Calculated properties

compound, case, theory, remark, electron affinity [eV]
GeO, two-dimensional (2D) nanosheet, HSE06@PBE, -, 2.7
Ti₂W₂MoS₁₀, "two-dimensional (2D) nanosheet, lattice fixed to that of Nb₂W₂MoS₁₀", DFT-HSE06, -, 6.1
ZrSe2, "sheet, -1.2% uniaxial strain along a shortest lattice vector", PBE0@PBE, -, 4.4
InB2N3, "sheet, +3% uniaxial strain in its plane, at right angles to a shortest lattice vector, other dimensions held", DFT-PBE, -, 2.2
Sb2Te3, sheet, DFT-PBEsol, -, 4.3
HfZrO3Te, "sheet, +2% uniaxial strain along a shortest lattice vector", DFT-PBEsol, doubtful, 4.2
InSe, "two-dimensional (2D) nanosheet, under an in-plane biaxial strain of +1.5%", DFT (LDA), -, 5.0
Zr₂SnPtS₈, "two-dimensional (2D) nanosheet, lattice fixed to that of Zr₂SnPtSe₈", DFT-PBE, -, 5.9
GeSe, "two-dimensional (2D) nanosheet, under an in-plane biaxial strain of -1%", DFT-r2SCAN, doubtful, 3.3
SnCdSe₂, "two-dimensional (2D) nanosheet, lattice fixed to that of SnHgSe₂", SCAN, doubtful, 3.8
BN, two-dimensional (2D) nanosheet, MS2, -, 1.0
ordered W₀.₅Mo₀.₅S₂, two-dimensional (2D) nanosheet, PBEsol+SOC, -, 4.0
HfSnS₄, two-dimensional (2D) nanosheet, DFT (LDA), -, 6.5
GeBi₂Te₄, two-dimensional (2D) nanosheet, DFT-PBEsol, -, 4.2
PbO, sheet, DFT-PBEsol, -, 2.2
In₃Ga₃S₂Se₄, two-dimensional (2D) nanosheet, DFT-PBEsol, doubtful, 4.2